[DFT-r2SCAN] Ca6N3IBr2 (#164): elastic stiffness constant C11 = 126 GPa, elastic stiffness constant C12 = 37.1 GPa, elastic stiffness constant C13 = 25.6 GPa, elastic stiffness constant C33 = 106 GPa, elastic stiffness constant C44 = 32.1 GPa, elastic stiffness constant C14 = -3.6 GPa
[r2SCAN + SOC] Sn2LiKCl6 (#1): spin splitting ΔEVB = 4 meV, valence-band spin-splitting constant = 0.11 eV Å, spin splitting of the conduction band = 21 meV, CB spin-splitting coefficient α = 0.19 eV Å
[r2SCAN+rVV10] Cs3SbS4 (#62): pressure derivative of the band gap = 69.3 meV/GPa, calculated V(dE_g/dV) = -1.20 eV, calculated rate of change of the minimum vertical gap with the natural logarithm of volume = -1.20 eV, bulk modulus B = 17.3 GPa
[r2SCAN+U] Co3B2O6 (#18): occupation n_3d per Co atom = 7.2, occupied Co 3d band center relative to the valence band maximum = -2.51 eV, occupation n_2p per B atom = 1.0, occupied B 2p band center relative to the valence band maximum = -5.71 eV, occupation n_2p per O atom = 5.1, occupied O 2p band center relative to the valence band maximum = -3.96 eV